the reaction MoOF4* → MoOF3* + F* on Mo(110) precovered with 23.2 B per nm², 1.12 nm² cell by r2SCAN+rVV10//rev-vdW-DF2 (remark: the same calculation in rev-vdW-DF2 missed its lab check on clean surfaces' barriers; DFT didn't follow the whole path; it binds differently on the clean surface) → change in transition-state energy from the clean surface, with both energies relative to the gas 3.46 eV
reaction Ir(EtCp)(chd)* → Ir(cyclo[CH2CHCHCHCHCH])(EtCp)* + H* on Ir(211) precovered with 7.7 NH per nm², 1.82 nm² cell, chd: 1,3-cyclohexadiene by RPBE//rev-vdW-DF2 (remark: it binds differently on the clean surface; the clean surface's value is doubtful) → change in transition-state energy from the clean surface, with both energies relative to the gas 4.64 eV
reaction Ru(C2H5)Cp(CO)2* → Ru(C2H5)(CO)2* + (Cp)* on Ru(10-15) precovered with 1.8 (Cp) per nm², slab area 1.69 × 10⁻¹⁴ cm² per cell by r2SCAN+rVV10//rev-vdW-DF2 (remark: the same calculation in rev-vdW-DF2 missed its lab check on clean surfaces' barriers; the barrier may be far too high, as the path may not begin at the reactant's lowest pose; DFT didn't follow the whole path; it binds differently on the clean surface; the clean surface's value is doubtful) → change in transition-state energy from the clean surface, with both energies relative to the gas 0.92 eV
reaction AlH(CH3)2* → AlH(CH3)* + CH3* on Al/Ni-terminated NiAl(110) precovered with 3.0 Me-amd per nm², 1.64 nm² cell, Me-amd: N,N'-dimethylacetamidinate by optB88-vdW//rev-vdW-DF2 (remark: the same calculation in rev-vdW-DF2 missed its lab check on clean surfaces' barriers; the barrier may be too high, as the path starts above the reactants' lowest state; the layer rearranges into a higher form than its reference, and a lower one may exist; the clean surface's cell may differ in width) → change in transition-state energy from the clean surface, with both energies relative to the gas 1.06 eV
reaction Ru(Me-amd)2(CO)2* → Ru(Me-amd)(CO)2* + Me-amd* on Al-terminated RuAl(100) precovered with 1.9 CH3CH(CH2)CH3 per nm², 1.61 nm² cell, Me-amd: N,N'-dimethylacetamidinate by RPBE//rev-vdW-DF2 (remark: the barrier may be far too high, as the path may not begin at the reactant's lowest pose; the clean surface was searched harder than the layer; DFT didn't follow the whole path; the clean surface's value is doubtful; it binds differently on the clean surface) → change in transition-state energy from the clean surface, with both energies relative to the gas 0.43 eV
AlI$_{3}$* → AlI$_{2}$* + I* on Al/Sc-terminated Al$_{3}$Sc(111) with 4.3 preadsorbed N(CH$_{3}$)$_{2}$ per nm², slab area 1.16 × 10⁻¹⁴ cm² per cell by RPBE//rev-vdW-DF2 (remark: the layer rearranges into a higher form than its reference, and a lower one may exist; it binds differently on the clean surface) → change in transition-state energy from the clean surface, with both energies relative to the gas 2.59 eV
reaction Rh(MeCp)(chd)* → Rh(MeCp)* + chd* on Rh(211) precovered with 11.2 H per nm², 1.78 nm² cell, chd: 1,3-cyclohexadiene by rev-vdW-DF2 (remark: this method missed its lab check on clean surfaces' barriers; DFT didn't follow the whole path; an earlier saddle may be higher; the clean surface's value is doubtful; it binds differently on the clean surface) → change in transition-state energy from the clean surface, with both energies relative to the gas 1.54 eV
formation of Ni(PF$_{3}$)$_{3}$* and PF$_{3}$* from Ni(PF$_{3}$)$_{4}$* on the Ni/Si-terminated (111) facet of NiSi already carrying 2.6 Si adatoms per nm², slab area 1.54 × 10⁻¹⁴ cm² per cell by RPBE//rev-vdW-DF2 (remark: the clean surface was searched harder than the layer; it binds differently on the clean surface) → change in transition-state energy from the clean surface, with both energies relative to the gas -0.19 eV